Formula & Symmetry & System & Method & Remark & Result & observed \\
\hline
ScGaN2 & P4/mmm & at 12 GPa & DFT-PBE & - & volume per atom 10.2 Å3/atom & - \\
Ca$_{2}$O$_{7}$SrV$_{2}$ & Cmcm, no. 63 & - & PBE+U & - & total magnetic moment per atom 0.00 μ_B/atom & - \\
CdO$_{6}$Sc$_{2}$Sn & P$\bar{6}$m2, no. 187 & - & DFT-PBE & - & volume per atom 13.8 Å3/atom & - \\
As$_{5}$Ga$_{5}$InP & Cm, no. 8 & -1.5% isotropic strain within the (010) plane & PBE+D3(BJ) & - & E$_{strained}$ − E$_{unstrained}$ 4.890 meV atom⁻¹; avg. in-plane stress (+ = tension) -2.200 GPa & - \\
MoP$_{2}$V & Imm2, no. 44 & - & DFT-PBE & - & calculated band-gap energy 0.00 eV & - \\
YSc4In2N7 & Cm & - & DFT-PBEsol & - & calculated band-gap energy 0.78 eV & - \\
AlInPSb & Pmm2, no. 25 & uniaxial strain ∥ [001]: -3% & GW (G0W0 from LDA) & - & calculated minimum direct band gap 0.632 eV & - \\
Al$_{2}$C$_{3}$N$_{3}$Ti$_{8}$ & P3m1, no. 156 & - & PET-OMat-S (machine-learned potential) & without LO-TO splitting & highest optical phonon frequency at Γ 642 cm-1 & - \\
As$_{2}$O$_{3}$Y$_{4}$ & P$\bar{6}$m2, no. 187 & - & DFT-PBEsol & - & formation energy from the elements -2.40 eV/atom & - \\
Co$_{3}$GeRuSi$_{3}$ & R3, no. 146 & -0.75% isotropic strain within the (0001) plane & DFT-PBEsol & - & cell parameter a 6.303 Å; unit-cell parameter c 7.978 Å; density 7.890 g/cm^3; avg. NN distance r$_{NN}$ 2.325 Å; minimum first-shell coordination distance d$_{min}$ of Si 2.314 Å; first-shell Si bond distance (max.) 2.869 Å & - \\
Hf2ZrS2Se4 & - & sheet, +2.25% uniaxial strain in its plane, at right angles to a shortest lattice vector & r2SCAN+rVV10 & - & hole conductivity effective mass (directional harmonic mean) 0.226 m₀ & - \\
MgO$_{5}$Zn$_{4}$ & Cm, no. 8 & -0.5% isotropic strain within the (100) plane & HSE06@PBE & - & calculated band-gap energy 2.90 eV & Zn0.8Mg0.2O (alloy, wurtzite, P63mc): optical gap = 3.75 eV (film, 300 K, nominal composition, Mg fraction 0.1725 by EDX, Tauc plot of absorption) \\
HfO$_{4}$Si & Fmmm, no. 69 & -1.2% isotropic strain within the (100) plane & DFT-PBEsol & - & first-shell Hf bond distance (max.) 1.929 Å; lattice strain Δd/d$_{0}$ of the (100) planes 1.345 % & - \\
Ba$_{2}$O$_{9}$SrTi$_{3}$ & Cm, no. 8 & under biaxial strain of +1% in the (001) plane, other dimensions fixed & DFT-PBE & - & calculated minimum direct band gap 2.637 eV & - \\
MgN$_{2}$Sn & P3m1, no. 156 & pressurized to 8 GPa & MACE-MPA-0 (machine-learned potential) & without LO-TO splitting & highest optical phonon frequency at Γ 661 cm-1 & - \\
PtRu$_{7}$ & Im$\bar{3}$m, no. 229 & - & PET-OMat-S (machine-learned potential) & - & formation energy from the elements 0.59 eV/atom & - \\